Simulation summary

Q: What does rev-vdW-DF2//r2SCAN+rVV10 give for the reaction Hf(OH)2* + 2 F* → Hf vacancy + HfF2(OH)2(g) at a top Hf atom (originally bonded to 6 F) on (100) HfF₄ surface (in-plane supercell area: 1.52 nm2) (remark: not checked against measurements)?
A: The E_des(etch product) is 3.24 eV.

Task: estimate the ωB97M-V//r2SCAN+rVV10 result for the reaction Al(CH3CN)2* + 3 F* → Al vacancy + AlF3(CH3CN)2(g) at a top Al atom (originally bonded to 6 F) on (011̄2) surface of α-AlF₃ at its hexacoordinate site (in-plane supercell area: 1.92 nm2) (remark: not checked against measurements; a state may be metastable).
Answer: E_des(etch product) 5.01 eV

Task: estimate the HSE06-D3(BJ)//r2SCAN+rVV10 result for the reaction Zr(NH3)2* + 4 F* → Zr vacancy + ZrF4(NH3)2(g) at a top Zr atom (originally bonded to 6 F) on β-ZrF₄ (1̄11) facet (in-plane supercell area: 1.80 nm2) (remark: not checked against measurements; a state may be metastable).
Answer: E_des(etch product) 2.71 eV

Task: estimate the RPBE//r2SCAN+rVV10 result for the reaction Al(CH3COO)* + 2 F* → Al vacancy + AlF2(CH3COO)(g) at a top Al atom (originally bonded to 3 F and 3 O) on fluorinated alpha-Al₂O₃(0001), 10.2 F/nm² (with surface reconstruction, 1.37 nm² surface cell) (remark: not checked against measurements; the surface has many rebuilt forms, and lower ones may exist).
Answer: E_des(etch product) 3.34 eV